the reaction MoO2(acac)2* → MoO2(acac)* + acac* on Mo(110) precovered with 1.1 acac per nm² (1.75 nm² cell, acac: acetylacetonate) was studied in harmonic transition-state theory on r2SCAN+rVV10//rev-vdW-DF2 (remark: the same calculation in rev-vdW-DF2 missed its lab check on clean surfaces' barriers; the barrier may be far too high, as the path may not begin at the reactant's lowest pose; the search may have missed a lower arrangement of the layer; may be too fast, as any rise to the separated fragments isn't counted), where its log10 of the reactive uptake coefficient at 300 °C, excluding site blocking by the layer equals 0.0.